First-principles data

formula & symmetry & system & functional & remark & result & measured \\
\hline
monoclinic Sc₅SiTe₅ & C2/m & (010) facet & r²SCAN & - & vacuum work function 4.05 eV & - \\
monoclinic Cs₃GeSe₃ & C2/m & - & r²SCAN & - & ρ 4.25 g/cm3; ΔE vs. competing phases -13 meV per atom; cohesive energy of the solid 3.12 eV per atom & - \\
tetragonal Ca₂Au₂Bi & P4/mbm & - & r2SCAN+rVV10 & - & mean formation energy of a set of vacancies 1.02 eV & - \\
trigonal ScTiO & P3m1 & - & r²SCAN & - & net magnetic moment μ 0.15 μB per atom & - \\
tetragonal SrCaO₂ & I4₁/amd & - & r²SCAN & - & ρ 4.27 g/cm3; ΔE vs. competing phases 35 meV per atom; cohesive energy of the solid 5.45 eV per atom & - \\
rhombohedral NaTaN₂ & R-3m & - & r²SCAN & - & formation energy -1.13 eV per atom & - \\
tetragonal Ag₂GaBSe₄ & I-4 & - & TASK & - & computed TASK lowest direct band gap minus fundamental band gap 0.02 eV & - \\
tetragonal MgPbP₂ & I-42d & - & G0W0 from r2SCAN (with r2SCAN's spin-orbit coupling added) & - & computed minimum direct band gap (G0W0+SOC) 1.19 eV; computed G0W0+SOC direct–fundamental gap difference 0.00 eV & - \\
trigonal Bi₄As₂Se₃ & P-3m1 & - & HSE & - & computed direct gap E_g^dir 0.61 eV; computed band gap with SOC 0.00 eV & - \\
Mg2GeSe4 & Pnma & - & HSE & - & computed direct gap E_g^dir 2.55 eV & band gap = 2.02 eV (orthorhombic, single crystal) \\
chromium aluminium carbide MAX phase & - & (10-10) facet & r²SCAN & - & ΔE_ads of undissociated H₂O at the r²SCAN level -0.64 eV & - \\
tetragonal PbLaO & P4/nmm & (102) facet & r²SCAN & - & ΔE_ads of undissociated NH₃ at the r²SCAN level -0.85 eV & - \\
monoclinic Ca₄Co₃O₁₀ & P2₁/c & - & r²SCAN & - & shear modulus of elasticity 60 GPa; modulus of elasticity in tension 155 GPa & - \\
orthorhombic SrTm₂O₄ & Pnma & - & HSE & 4f levels left out & computed direct gap E_g^dir 5.38 eV; computed band gap with SOC 5.36 eV & - \\
MnP-type iridium monosilicide & - & C interstitial & r²SCAN & - & binding energy of a single interstitial C atom -2.28 eV; relaxation volume of one C interstitial 13.0 Å3; change in total magnetic moment of the cell on adding one C atom 0.00 μ_B & - \\
baddeleyite-type niobium(V) oxynitride & - & (11-1) facet & r²SCAN & - & E_vac − E_VBM 6.53 eV & - \\
rhombohedral Ge₃Te₄ & R-3m & (01-111) facet & the study of adsorption in HSE06+D4 (starting from r2SCAN+rVV10's structures) & - & HSE06-D4 adsorption energy of CO -0.11 eV & - \\
orthorhombic TiCuAl & Imma & - & r²SCAN & - & volume 14.5 Å³/atom & - \\
tetragonal V₄Zn₅ & I4/mmm & (110) facet & r²SCAN & - & vacuum work function 4.23 eV & - \\
K2SiN2 & Ibam & - & r²SCAN & - & ρ 2.71 g/cm3; ΔE vs. competing phases 5 meV per atom; cohesive energy of the solid 3.89 eV per atom & - \\
tetragonal CaYCu₄Si₄ & P4/mmm & (103) facet & BEEF-vdW, on RPBE's structures & - & BEEF-vdW hydrogen adsorption energy E_ads -0.28 eV; BEEF-vdW sulfur adsorption energy E_ads -2.12 eV; hydrogen adsorption energy minus sulfur adsorption energy with the BEEF-vdW functional 1.84 eV & - \\
trigonal Sr₁₀O(PO₄)₆ & P3 & - & r2SCAN+U, scaled to measurement & - & photoluminescence (PL) emission energy of divalent manganese from r2SCAN with a Hubbard U correction 2.23 eV & - \\
cubic In₃AlAs₄ & P-43m & Pd substituting for Al & the study of a defect (r2SCAN+rVV10, along one configuration coordinate) & - & defect emission linewidth (FWHM) at T = 300 K 0.20 eV; defect electron-phonon coupling strength (Huang-Rhys S) 8.0 & - \\
triclinic MnMo₃Sb₄O₄F₃₆ & P1 & - & r2SCAN+rVV10 & - & shear modulus of elasticity 10 GPa; modulus of elasticity in tension 26 GPa & - \\
Gd2SiI2 & P-3m1 & - & r²SCAN & - & K_0 18 GPa & - \\
hexagonal Ba₂SrI₆ & P-62m & - & r2SCAN+rVV10 & - & energy of the self-trapped hole level above the valence band maximum 1.41 eV; self-trapping energy for holes 0.46 eV & - \\
tetragonal Cd₂SbI & I-42d & - & r2SCAN+rVV10 & - & computed E_gap 1.09 eV & - \\
monoclinic Pt₂Ge₅ & C2/c & (30-1) facet & r²SCAN & - & vacuum work function 4.52 eV & - \\
tetragonal HfTi₄N₄ & I4/m & - & r²SCAN & - & K_0 246 GPa & - \\
tetragonal BaSnSb₂ & I4/mcm & - & r2SCAN+rVV10 & - & K_0 36 GPa & - \\
orthorhombic ErMnSi & Pnma & (101) facet & RPBE & - & RPBE-calculated hydrogen adsorption energy ΔE_H* -0.92 eV; RPBE E_ad(OH) -2.12 eV; ΔE_H* − ΔE_OH* from RPBE 1.20 eV & - \\
trigonal tricalcium dinitride & P-3m1 & - & r²SCAN & - & ρ 2.87 g/cm3; ΔE vs. competing phases 87 meV per atom; cohesive energy of the solid 4.03 eV per atom & Ca3N2 (cubic, Ia-3): density = 2.63 g/cm³ (X-ray) \\